formula, space group, system, functional, remark, magnetization M [μB per atom], experiment
CoAu8, I4/mmm, "(100) surface, 4.3 Å film", PBEsol, not the ground state, 0.23, -
USbSe, P4/nmm, "(100) surface, 10.2 Å film", PBEsol, -, 0.85, -
MnNi2 intermetallic, -, "(001) film, slab thickness ca. 11 Å, Miller indices {100} in the underlying cubic lattice, Co substitution at the outermost Mn positions", r²SCAN, -, 1.40, -
PuP, Fm-3m, -, r²SCAN, -, 2.49, "saturation moment per atom 0.21 μB (NaCl type, extrapolated to 0 K)"